First-principles data

When Pd$_3$NiZrHf$_2$As$_4$ (space group Pm) is calculated with DFT-r2SCAN, the formation energy is -0.85 eV per atom.
In experiments on PbCl2 (Pnma), the formation enthalpy is -359.4 kJ/mol (C23, 298.15 K). When cotunnite (PbCl2) (space group Pnma) is calculated with r²SCAN+rVV10, the formation energy is -1.46 eV per atom.
When MnMgB$_2$O$_5$ (space group P$\bar{1}$) is calculated with r²SCAN+U, the formation energy is -2.68 eV per atom.
We ran r²SCAN+rVV10 on KCuUSe3 (space group Cmcm) and found that its formation energy is -1.31 eV per atom.
When AuFrCl$_3$ (space group I4/mmm) is calculated with r²SCAN+rVV10, the formation energy is -1.30 eV per atom.
When Cu$_2$BS$_3$ (space group Cc) is calculated with DFT-r2SCAN, the formation energy is -0.41 eV per atom.
When In$_2$Ca$_2$O$_5$ (space group Ima2) is calculated with DFT-r2SCAN, the formation energy is -2.38 eV per atom.
When LuSF (space group R$\bar{3}$m) is calculated with DFT-r2SCAN, the formation energy is -3.23 eV per atom.
When AuAgS$_2$ (space group C2/m) is calculated with r²SCAN+rVV10, the formation energy is -0.10 eV per atom.
We ran r²SCAN+rVV10 on InCaBr$_3$ (space group Cmcm) and found that its formation energy is -1.68 eV per atom.
We ran DFT-r2SCAN on O1-TiLiS$_2$ and found that its formation energy is -1.63 eV per atom.
We ran DFT-r2SCAN on ZrO$_5$S (space group Pnma) and found that its formation energy is -2.40 eV per atom.